{"compound": "In3Sn", "space_group": "I4/mmm", "system": "(100) face, 9.4 Å thick film", "method": "r2SCAN meta-GGA", "work function [eV]": 4.05}
{"compound": "VS", "space_group": "P-6m2", "system": "(11-20) face, 10.9 Å thick film", "method": "DFT-LDA", "work function [eV]": 4.21}
{"compound": "BaCaNi4Ge2", "space_group": "P-6m2", "system": "(11-20) face, 4.1 Å thick film", "method": "DFT (PBEsol)", "work function [eV]": 3.44}
{"compound": "PtZn3", "system": "(100) film, about 8 Å thick, with palladium in place of the outermost platinum", "method": "TM", "remark": "doubtful", "work function [eV]": 4.52}
{"compound": "PdAu3In3Sn3", "space_group": "P3m1", "system": "(11-20) face, 4.4 Å thick film", "method": "HISS", "remark": "doubtful", "work function [eV]": 4.27}
{"compound": "WTi2VC4", "system": "(11-20) film, about 8 Å thick, with hafnium in place of the outermost titanium", "method": "DFT (PBEsol)", "work function [eV]": 3.89}
{"compound": "ScTiO", "space_group": "P4/nmm", "system": "(110) face, 4.4 Å thick film", "method": "DFT-LDA", "work function [eV]": 2.70}
{"compound": "Zr2O", "system": "(010) film, about 8 Å thick, with tin in place of the outermost zirconium", "method": "MS1", "work function [eV]": 4.18}
{"compound": "PtFeO2", "system": "(11-20) film, about 8 Å thick, orientation given in the ordered crystal's axes, with cobalt in place of the outermost iron", "method": "HSE06 hybrid DFT", "remark": "doubtful: the cells may be in different spin or electronic states, so their differences needn't come from the stated change", "work function [eV]": 4.67}
{"compound": "NbNiAs", "space_group": "Pnma", "system": "(001) face, 3.6 Å thick film", "method": "SG4", "work function [eV]": 3.83}
{"compound": "Y2Cu2Ga", "space_group": "C2/c", "system": "(010) face, 10.8 Å thick film", "method": "r2SCAN meta-GGA", "work function [eV]": 3.36}
{"compound": "Ba4Mg3Ag", "space_group": "P4/mmm", "system": "(110) face, 8.9 Å thick film", "method": "HSE06 hybrid DFT", "work function [eV]": 2.49}
{"compound": "W5Mo3", "space_group": "P4/mmm", "system": "(110) face, 11.1 Å thick film", "method": "HSE12s", "work function [eV]": 4.78}
{"compound": "MgRu2Sn2", "space_group": "P4/mbm", "system": "(100) face, 7.4 Å thick film", "method": "TM", "work function [eV]": 4.46}
{"compound": "ScTi3In3", "space_group": "P63/m", "system": "(10-10) surface, 14.2 Å film", "method": "HSE06 hybrid DFT", "work function [eV]": 3.63}
{"compound": "Ag4CuIn3", "space_group": "P3m1", "system": "(11-20) face, 7.7 Å thick film", "method": "DFT-LDA", "work function [eV]": 4.21}
{"compound": "LaAu2AgAl2", "space_group": "P-3m1", "system": "(10-10) surface, 11.5 Å film", "method": "DFT (PBEsol)", "work function [eV]": 4.40}
{"compound": "CaIr2B2", "space_group": "Fddd", "system": "(010) face, 4.6 Å thick film", "method": "r2SCAN meta-GGA", "work function [eV]": 4.32}
{"compound": "SrPtZn", "space_group": "P-6m2", "system": "(11-20) face, 10.8 Å thick film", "method": "DFT-LDA", "work function [eV]": 3.44}
{"compound": "NbRhPt3", "system": "(001) film, t_film ≈ 8 Å, surface ∥ parent {110}_tet", "method": "r2SCAN meta-GGA", "work function [eV]": 4.99}
{"compound": "TiTa5", "space_group": "P21/m", "system": "(010) surface, 9.2 Å film", "method": "DFT (PBEsol)", "work function [eV]": 4.85}
{"compound": "Hf2ZrTaSi2", "space_group": "Fmm2", "system": "(110) face, 4.5 Å thick film", "method": "HSE06 hybrid DFT", "work function [eV]": 3.77}
{"compound": "CaMgIn", "space_group": "P4/nmm", "system": "(001) face, 16.4 Å thick film", "method": "rVV10", "work function [eV]": 3.16}
{"compound": "Sc3PtGa5", "space_group": "P-62m", "system": "(10-10) surface, 22.9 Å film", "method": "r2SCAN+SOC", "work function [eV]": 3.80}
{"compound": "Zr3Se", "space_group": "I-4", "system": "(110) surface, 7.8 Å film", "method": "DFT (PBEsol)", "work function [eV]": 3.33}
{"compound": "ZrCo2Ni4", "system": "(101) film, roughly 11 angstroms thick, using the ordered phase's crystallographic axes", "method": "HSE06 hybrid DFT", "remark": "doubtful", "work function [eV]": 4.53}
{"compound": "Sc5GeSe5", "space_group": "C2/m", "system": "(100) face, 17.1 Å thick film", "method": "TM", "work function [eV]": 3.77}
{"compound": "Hf2FeIn", "space_group": "P4/mmm", "system": "(110) face, 6.4 Å thick film", "method": "HISS", "work function [eV]": 4.31}
{"compound": "TiMnCoGe", "space_group": "F-43m", "system": "(110) face, 8.1 Å thick film", "method": "DFT (PBEsol)", "work function [eV]": 4.46}
{"compound": "Ti3Zn2Ga", "space_group": "Cmmm", "system": "(100) face, 7.9 Å thick film", "method": "HSE12s+SOC", "work function [eV]": 4.08}
{"compound": "Y5IrZn4", "space_group": "P4/mmm", "system": "(110) face, 4.9 Å thick film", "method": "r2SCAN meta-GGA", "work function [eV]": 3.26}
{"compound": "VRu", "system": "(110) film, about 13 Å thick, with platinum in place of the outermost ruthenium", "method": "vdW-DF-cx", "work function [eV]": 5.14}